First-principles data

r²SCAN gives the (012) surface of HgIn2Te2 (P21/m) a surface formation energy of 0.24 J/m2.

r²SCAN gives Bi2 Ca1 O6 (P-31m, No. 162) an average volume per atom of 14.7 Å³/atom.

r²SCAN gives the (310) face of Mg2 S2 Se1 Zn1 (Cmc21, No. 36) a surface formation energy of 0.53 J/m2.

PBEsol+DMFT at 600 K with a fixed double counting, paramagnetic predicts that Co1 Ge1 In1 (Pnma, No. 62) has a charge gap of the paramagnetic DMFT solution of 0.0 eV, a DMFT mass enhancement of 1.33, a Sommerfeld parameter γ per f.u. in dynamical mean-field theory (DMFT) of 7.1 mJ/(mol K²), a largest single-axis instantaneous local moment from dynamical mean-field theory of 1.37 Bohr magnetons and a largest long-lived local moment along one axis in paramagnetic DMFT of 0.16 Bohr magnetons.

PBEsol gives Heusler Fe2VAl (compare: elements) a DFT energy gap at the PBEsol level of 0.00 eV.

r²SCAN predicts that the (110) surface of CuBS2 (I-42d) has an IP of 5.54 eV.

r²SCAN+rVV10 predicts that Sn1 Te5 (P-3m1, No. 164) has an average volume per atom of 31.4 Å³/atom.

r²SCAN+rVV10 gives Be1 Cu1 Ga1 Se3 (Cm, No. 8) a net magnetization of 0.00 Bohr magnetons per atom.

r²SCAN gives Pt2 Re1 Rh2 (C2/m, No. 12) a bulk modulus B of 306 GPa.

r²SCAN gives TbTiSi (P4/nmm) a ΔHf of -0.73 eV atom⁻¹.

r²SCAN gives Al1 W2 (I4/mmm, No. 139) a volumetric mass density of 14.05 g cm⁻³, a formation energy with respect to competing phases of 117 meV atom⁻¹, a cohesive energy per atom of 6.49 eV atom⁻¹ and a density of states at the Fermi level of 0.74 per eV per atom.

PBEsol+DMFT at 600 K with J = 0.2 eV gives pyrochlore Dy2Mo2O7 (j: 0.2, double counting: following, bands: pbesol, kelvin: 600) (remark: 4f levels left out) a magnetic-ion contribution to the states at the poorer edge of the DMFT gap (0 if there is no gap or a wide band sets it) of 0.00 %.